trigonal ZrSeTe [P-3m1] | LDA+SOC | N(E) within ~0.2 eV of EF: 0.270 states/eV per atom
cubic WO2 (tungsten(IV) oxide) [Fm-3m], biaxial ε∥ = +0.5%, (001) plane | MS-B86bl | N(E) within ~0.2 eV of EF: 1.499 states/eV per atom | Fermi-surface average of vF: 1.954 10⁵ m/s | strain-induced change in total energy: 0.153 meV per atom | average in-plane stress (tensile positive): 0.710 GPa